Calculated properties

Within HISS+SOC, Pb3SSe2 (space group C2/m) is found to have a calculated VBM–CBM gap of 0.37 eV.
Within PBE0, Cd2Sn2As2BiSb (space group C2) is found to have an average volume per atom of 32.0 Å³ per atom.
Within DFT-LDA, Sn6Se2TeS3 (space group C2) (remark: doubtful: it includes the strain energy of another functional's geometry) is found to have a mixing energy relative to Sn3SeTe2 and Sn3SeS2 in the Immm structure of 24.3 meV atom⁻¹.
Ti4Mo3Rh intermetallic (space group Pmmm) was studied in DFT (PBEsol) (remark: without LO-TO splitting), where its maximum zone-center phonon frequency (no LO-TO splitting) equals 274 1/cm.
Within HISS, WPt3 (space group Pm-3m) is found to have a calculated VBM–CBM gap of 0.00 eV.
PNO (space group P32) was studied in HSE06 hybrid DFT, where its calculated VBM–CBM gap equals 7.22 eV.
Within PET-OMat-S (machine-learned potential), the magnesium cadmium zinc oxide Mg2CdZnO4 (space group P-4m2) is found to have an elastic constant C44 of 54.00 GPa, an isotropic Poisson ratio (VRH) of 0.347, a polycrystalline longitudinal elastic wave velocity vl of 5.967 km/s, a shear sound speed (polycrystalline) of 2.886 km/s and a Debye temperature from elastic wave velocities of 407.1 K.
Ba4BiTe2Br (space group I4/mmm) was studied in optB88-vdW, where its calculated VBM–CBM gap equals 0.52 eV.
rhombohedral aluminum carbide (uniaxial strain ε = -0.5% along [1-100]) was studied in r2SCAN meta-GGA, where its total energy per atom referenced to zero strain equals 0.284 meV atom⁻¹ and its uniaxial tensile stress (negative in compression) equals -1.534 GPa.
Ba2Au2Sn intermetallic (space group Immm) (-3% (100) biaxial strain) was studied in DFT (PBEsol), where its frequency of the lowest Γ-point optical mode (negative values denote imaginary frequencies) equals 54.57 1/cm.
FeNbO4 (iron(III) niobate) (space group Cmmm) was studied in mBEEF (remark: not the ground state), where its largest on-site spin moment equals 4.153 Bohr magnetons.
beta-magnesium silver antimonide was studied in rMS-RPBEl, where its formation enthalpy equals -0.25 eV per atom.
Sr2PbO4 (strontium orthoplumbate) (space group I4/mmm) was studied in r2SCAN meta-GGA, where its direction-averaged hole mass mh (harmonic mean) equals 0.915 m₀.
TaPt2 intermetallic (space group I4/mmm) was studied in rev-vdW-DF2, where its bulk elastic modulus equals 265 GPa.
Within DFT (PBEsol), the cesium rubidium gold antimonide CsRbAuSb (space group P21/m) (constrained to the CsRbAgSb lattice) is found to have a frequency of the lowest Γ-point optical mode (negative values denote imaginary frequencies) of 25.26 1/cm.
Within WC, the rubidium sodium lithium phosphide RbNaLiP (space group R3m) (remark: doubtful: it includes the strain energy of another functional's geometry) is found to have a formation enthalpy of -0.42 eV per atom.